Simulation summary

GdGaO3 in Pnma by r²SCAN => wavenumber of the lowest optical phonon at the Γ point 90 1/cm